Q: What does LDA give for wurtzite AlN with 8.33% Mg and 8.33% Zr on the cation sublattice (cell and ions relaxed to zero stress, one Al40Mg4Zr4N48 SQS cell, single ferroelectric domain) (remark: not checked against measurements)?
A: The elastic stiffness C11 is 345 GPa, the elastic stiffness C12 is 146 GPa, the elastic stiffness C13 is 122 GPa, the elastic stiffness C33 is 288 GPa and the elastic stiffness C44 is 102 GPa.

Q: What does PBEsol give for polar orthorhombic Hf0.5Zr0.5O2 (space group 29) with cation-site Y at 6.25% and compensating O vacancies on 1.56% of the O sublattice (single-domain (111) epitaxial film at -3% in-plane biaxial strain, single Hf15Zr15Y2O63 SQS, 1 ∥ long axis, 3 ∥ polarization defined relative to the fluorite phase) (remark: not checked against measurements)?
A: The elastic stiffness C11 is 404 GPa, the elastic stiffness C22 is 393 GPa, the elastic stiffness C33 is 381 GPa, the elastic stiffness C23 is 139 GPa, the elastic stiffness C13 is 154 GPa and the elastic stiffness C12 is 186 GPa.

Q: What does r²SCAN+rVV10 give for Al,Gd-codoped polar orthorhombic (Pca2_1) HfO2 with Al on 3.12% and Gd on 3.12% of the cation sites and compensating vacancies on 1.56% of the O sites (mechanically free, single Hf30AlGdO63 SQS, monodomain, long axis as 1, polarization as 3, sign of P taken from the fluorite reference) (remark: not checked against measurements)?
A: The elastic stiffness C11 is 358 GPa, the elastic stiffness C22 is 398 GPa, the elastic stiffness C33 is 395 GPa, the elastic stiffness C23 is 131 GPa, the elastic stiffness C13 is 107 GPa and the elastic stiffness C12 is 141 GPa.

Task: estimate the LDA result for wurtzite-type GaN substituted with calcium on 6.25% of the cation sites and compensating nitrogen vacancies on 2.08% of the nitrogen sites (cell and ions relaxed to zero stress, one Ga45Ca3N47 SQS cell, single ferroelectric domain) (remark: not checked against measurements).
Answer: elastic stiffness C11 310 GPa, elastic stiffness C12 122 GPa, elastic stiffness C13 97 GPa, elastic stiffness C33 336 GPa and elastic stiffness C44 82 GPa

Q: What does r²SCAN+rVV10 give for ZrO2 (Pca2₁) doped with Sn at 25% of the cation sublattice (mechanically free, single Zr24Sn8O64 SQS, monodomain, long axis as 1, polarization as 3, sign of P taken from the fluorite reference) (remark: not checked against measurements)?
A: The elastic stiffness C11 is 147 GPa, the elastic stiffness C22 is 343 GPa, the elastic stiffness C33 is 325 GPa, the elastic stiffness C23 is 95 GPa, the elastic stiffness C13 is -1 GPa and the elastic stiffness C12 is 54 GPa.

Task: estimate the LDA result for wurtzite-type Al0.75Sc0.25N doped with hafnium on 4.17% of the cation sites and carbon on 4.17% of the anion sites (cell and ions relaxed to zero stress, one Al34Sc12Hf2C2N46 SQS cell, single ferroelectric domain) (remark: not checked against measurements).
Answer: elastic stiffness C11 319 GPa, elastic stiffness C12 161 GPa, elastic stiffness C13 137 GPa, elastic stiffness C33 206 GPa and elastic stiffness C44 105 GPa

Q: What does r2SCAN give for wurtzite-structure Al0.75Sc0.25N with 16.7% of its cation sites occupied by La ((0001) film, biaxial strain ε = -3%, one Al28Sc12La8N48 quasirandom cell, no domain walls) (remark: not checked against measurements)?
A: The elastic stiffness C11 is 227 GPa, the elastic stiffness C12 is 140 GPa, the elastic stiffness C13 is 112 GPa, the elastic stiffness C33 is 261 GPa and the elastic stiffness C44 is 50 GPa.

Task: estimate the LDA result for wurtzite-structure Al0.67Sc0.33N with 8.33% of its cation sites occupied by Ga ((0001) film, biaxial strain ε = +2%, one Al28Sc16Ga4N48 quasirandom cell, no domain walls) (remark: not checked against measurements).
Answer: elastic stiffness C11 295 GPa, elastic stiffness C12 151 GPa, elastic stiffness C13 137 GPa, elastic stiffness C33 146 GPa and elastic stiffness C44 114 GPa

Task: estimate the PBEsol result for polar orthorhombic Hf0.5Zr0.5O2 (space group 29) with cation-site Pb at 6.25% and compensating O vacancies on 3.12% of the O sublattice (mechanically free, single Hf15Zr15Pb2O62 SQS, monodomain, long axis as 1, polarization as 3, sign of P taken from the fluorite reference) (remark: not checked against measurements).
Answer: elastic stiffness C11 336 GPa, elastic stiffness C22 328 GPa, elastic stiffness C33 327 GPa, elastic stiffness C23 108 GPa, elastic stiffness C13 99 GPa and elastic stiffness C12 123 GPa

Task: estimate the r²SCAN+rVV10 result for wurtzite ZnO with 4.17% Li and 4.17% Ga on the cation sublattice (cell and ions relaxed to zero stress, one Zn44Li2Ga2O48 SQS cell, single ferroelectric domain) (remark: not checked against measurements).
Answer: elastic stiffness C11 204 GPa, elastic stiffness C12 126 GPa, elastic stiffness C13 111 GPa, elastic stiffness C33 213 GPa and elastic stiffness C44 37 GPa

Task: estimate the r²SCAN+rVV10 result for polar orthorhombic HfO2 (space group 29) with cation-site Gd at 6.25% and compensating O vacancies on 1.56% of the O sublattice (single-domain (001) epitaxial film at -3% in-plane biaxial strain, single Hf30Gd2O63 SQS, 1 ∥ long axis, 3 ∥ polarization defined relative to the fluorite phase) (remark: not checked against measurements).
Answer: elastic stiffness C11 469 GPa, elastic stiffness C22 393 GPa, elastic stiffness C33 433 GPa, elastic stiffness C23 156 GPa, elastic stiffness C13 153 GPa and elastic stiffness C12 215 GPa

Task: estimate the HSE06 result for wurtzite-structure GaN with 41.7% of its cation sites occupied by Lu (cell and ions relaxed to zero stress, one Ga28Lu20N48 SQS cell, single ferroelectric domain) (remark: not checked against measurements).
Answer: elastic stiffness C11 244 GPa, elastic stiffness C12 125 GPa, elastic stiffness C13 119 GPa, elastic stiffness C33 197 GPa and elastic stiffness C44 69 GPa

Task: estimate the r2SCAN result for wurtzite-structure AlN with 16.7% of its cation sites occupied by La ((0001) film, biaxial strain ε = +3%, one Al40La8N48 quasirandom cell, no domain walls) (remark: not checked against measurements).
Answer: elastic stiffness C11 248 GPa, elastic stiffness C12 95 GPa, elastic stiffness C13 96 GPa, elastic stiffness C33 263 GPa and elastic stiffness C44 88 GPa

Q: What does r2SCAN give for wurtzite GaN with Zn on 25% of the cation sites and W on 8.33% of the cation sites (stress-free, one quasi-random Ga32Zn12W4N48 cell, single domain) (remark: not checked against measurements; the gap is narrow, which makes responses unsure)?
A: The elastic stiffness C11 is 285 GPa, the elastic stiffness C12 is 116 GPa, the elastic stiffness C13 is 92 GPa, the elastic stiffness C33 is 314 GPa and the elastic stiffness C44 is 75 GPa.

Task: estimate the r2SCAN result for wurtzite AlN with 8.33% Mg and 8.33% Hf on the cation sublattice ((0001) film, biaxial strain ε = -3%, one Al40Mg4Hf4N48 quasirandom cell, no domain walls) (remark: not checked against measurements).
Answer: elastic stiffness C11 403 GPa, elastic stiffness C12 177 GPa, elastic stiffness C13 120 GPa, elastic stiffness C33 385 GPa and elastic stiffness C44 93 GPa

Q: What does r²SCAN+rVV10 give for ZrO2 in the polar orthorhombic Pca2_1 structure doped with Si at 6.25% of cation sites and containing uncompensated O vacancies at 3.12% of O sites (mechanically free, single Zr30Si2O62 SQS, monodomain, long axis as 1, polarization as 3, sign of P taken from the fluorite reference) (remark: not checked against measurements)?
A: The elastic stiffness C11 is 329 GPa, the elastic stiffness C22 is 372 GPa, the elastic stiffness C33 is 375 GPa, the elastic stiffness C23 is 132 GPa, the elastic stiffness C13 is 109 GPa and the elastic stiffness C12 is 129 GPa.

Task: estimate the PBEsol result for wurtzite ZnO with 16.7% Li and 16.7% In on the cation sublattice (cell and ions relaxed to zero stress, one Zn32Li8In8O48 SQS cell, single ferroelectric domain) (remark: not checked against measurements; the gap is narrow, which makes responses unsure).
Answer: elastic stiffness C11 157 GPa, elastic stiffness C12 93 GPa, elastic stiffness C13 84 GPa, elastic stiffness C33 126 GPa and elastic stiffness C44 33 GPa

Q: What does r2SCAN give for polar orthorhombic ZrO2 (space group 29) with cation-site Be at 3.12% and compensating O vacancies on 1.56% of the O sublattice (single-domain (001) epitaxial film at 0% in-plane biaxial strain, single Zr31BeO63 SQS, 1 ∥ long axis, 3 ∥ polarization defined relative to the fluorite phase) (remark: not checked against measurements)?
A: The elastic stiffness C11 is 321 GPa, the elastic stiffness C22 is 358 GPa, the elastic stiffness C33 is 352 GPa, the elastic stiffness C23 is 110 GPa, the elastic stiffness C13 is 100 GPa and the elastic stiffness C12 is 128 GPa.

Task: estimate the LDA result for Pca2₁ HfO2 with Mg on 6.25% and Ta on 12.5% of the cation sites (mechanically free, single Hf26Ta4Mg2O64 SQS, monodomain, long axis as 1, polarization as 3, sign of P taken from the fluorite reference) (remark: not checked against measurements).
Answer: elastic stiffness C11 401 GPa, elastic stiffness C22 401 GPa, elastic stiffness C33 390 GPa, elastic stiffness C23 132 GPa, elastic stiffness C13 120 GPa and elastic stiffness C12 158 GPa

Q: What does r2SCAN give for wurtzite AlN with Ca on 4.17% of the cation sites and Hf on 4.17% of the cation sites (stress-free, one quasi-random Al44Ca2Hf2N48 cell, single domain) (remark: not checked against measurements)?
A: The elastic stiffness C11 is 365 GPa, the elastic stiffness C12 is 138 GPa, the elastic stiffness C13 is 113 GPa, the elastic stiffness C33 is 327 GPa and the elastic stiffness C44 is 112 GPa.

Task: estimate the LDA result for wurtzite Al0.75Sc0.25N with 8.33% Zn and 8.33% Ti on the cation sublattice (cell and ions relaxed to zero stress, one Al28Sc12Ti4Zn4N48 SQS cell, single ferroelectric domain) (remark: not checked against measurements).
Answer: elastic stiffness C11 306 GPa, elastic stiffness C12 157 GPa, elastic stiffness C13 141 GPa, elastic stiffness C33 196 GPa and elastic stiffness C44 94 GPa

Task: estimate the LDA result for wurtzite AlN alloyed with Sc at 41.7% of cation sites, where Sc-containing and Sc-free basal cation planes alternate (Al28Sc20N48 periodic cell, no epitaxial constraint, relaxed lattice, free of domain walls).
Answer: elastic stiffness C11 294 GPa, elastic stiffness C12 140 GPa, elastic stiffness C13 141 GPa, elastic stiffness C33 193 GPa and elastic stiffness C44 82 GPa

Q: What does r2SCAN give for HfO2 (Pca2₁) doped with C at 3.12% of the cation sublattice (mechanically free, single Hf31CO64 SQS, monodomain, long axis as 1, polarization as 3, sign of P taken from the fluorite reference) (remark: not checked against measurements)?
A: The elastic stiffness C11 is 365 GPa, the elastic stiffness C22 is 392 GPa, the elastic stiffness C33 is 398 GPa, the elastic stiffness C23 is 129 GPa, the elastic stiffness C13 is 109 GPa and the elastic stiffness C12 is 136 GPa.

Task: estimate the r2SCAN result for wurtzite GaN with B on 4.17% of the cation sites ((0001) film at 0% biaxial strain, one quasi-random Ga46B2N48 cell, single domain) (remark: not checked against measurements).
Answer: elastic stiffness C11 371 GPa, elastic stiffness C12 134 GPa, elastic stiffness C13 97 GPa, elastic stiffness C33 409 GPa and elastic stiffness C44 101 GPa

Q: What does r2SCAN give for wurtzite AlN with 16.7% Ca and 16.7% Zr on the cation sublattice ((0001) film, biaxial strain ε = -2%, one Al32Ca8Zr8N48 quasirandom cell, no domain walls) (remark: not checked against measurements)?
A: The elastic stiffness C11 is 277 GPa, the elastic stiffness C12 is 137 GPa, the elastic stiffness C13 is 120 GPa, the elastic stiffness C33 is 260 GPa and the elastic stiffness C44 is 67 GPa.

Q: What does PBEsol give for wurtzite AlN with 16.7% Mg and 16.7% Zr on the cation sublattice ((0001) film, biaxial strain ε = +3%, one Al32Mg8Zr8N48 quasirandom cell, no domain walls) (remark: not checked against measurements)?
A: The elastic stiffness C11 is 263 GPa, the elastic stiffness C12 is 119 GPa, the elastic stiffness C13 is 120 GPa, the elastic stiffness C33 is 134 GPa and the elastic stiffness C44 is 109 GPa.

Task: estimate the HSE06 result for Pca2₁ ZrO2 with Gd on 12.5% and Nb on 12.5% of the cation sites (mechanically free, single Zr24Gd4Nb4O64 SQS, monodomain, long axis as 1, polarization as 3, sign of P taken from the fluorite reference) (remark: not checked against measurements; the polar phase is strongly distorted).
Answer: elastic stiffness C11 185 GPa, elastic stiffness C22 349 GPa, elastic stiffness C33 347 GPa, elastic stiffness C23 119 GPa, elastic stiffness C13 42 GPa and elastic stiffness C12 73 GPa

Task: estimate the r2SCAN result for polar orthorhombic (Pca21) ZrO2 with V on 12.5% of the cation sites and N on 6.25% of the anion sites (stress-free, one quasi-random Zr28V4O60N4 cell, single domain, axis 1 the long one and 3 along the polarization as counted from fluorite) (remark: not checked against measurements; the polar phase is strongly distorted; a more distorted form of the stress-free polar phase is lower).
Answer: elastic stiffness C11 258 GPa, elastic stiffness C22 364 GPa, elastic stiffness C33 352 GPa, elastic stiffness C23 135 GPa, elastic stiffness C13 79 GPa and elastic stiffness C12 117 GPa

Q: What does HSE06 give for hexagonal wurtzite Al0.83Sc0.17N with compensating cation and N vacancies at sublattice site fractions of 2.08% and 2.08% respectively (cell and ions relaxed to zero stress, one Al39Sc8N47 SQS cell, single ferroelectric domain)?
A: The elastic stiffness C11 is 326 GPa, the elastic stiffness C12 is 140 GPa, the elastic stiffness C13 is 114 GPa, the elastic stiffness C33 is 246 GPa and the elastic stiffness C44 is 102 GPa.

Q: What does PBEsol give for polar orthorhombic (Pca21) ZrO2 with La on 6.25% of the cation sites and compensating vacancies on 1.56% of the O sites (stress-free, one quasi-random Zr30La2O63 cell, single domain, axis 1 the long one and 3 along the polarization as counted from fluorite) (remark: not checked against measurements)?
A: The elastic stiffness C11 is 331 GPa, the elastic stiffness C22 is 344 GPa, the elastic stiffness C33 is 342 GPa, the elastic stiffness C23 is 120 GPa, the elastic stiffness C13 is 108 GPa and the elastic stiffness C12 is 133 GPa.

Q: What does LDA give for wurtzite-structure AlN with 4.17% of its cation sites occupied by Sc (cell and ions relaxed to zero stress, one Al46Sc2N48 SQS cell, single ferroelectric domain)?
A: The elastic stiffness C11 is 382 GPa, the elastic stiffness C12 is 145 GPa, the elastic stiffness C13 is 118 GPa, the elastic stiffness C33 is 344 GPa and the elastic stiffness C44 is 112 GPa.

Q: What does LDA give for wurtzite AlN with 16.7% Ga and 16.7% Lu on the cation sublattice (cell and ions relaxed to zero stress, one Al32Ga8Lu8N48 SQS cell, single ferroelectric domain) (remark: not checked against measurements)?
A: The elastic stiffness C11 is 321 GPa, the elastic stiffness C12 is 144 GPa, the elastic stiffness C13 is 124 GPa, the elastic stiffness C33 is 287 GPa and the elastic stiffness C44 is 93 GPa.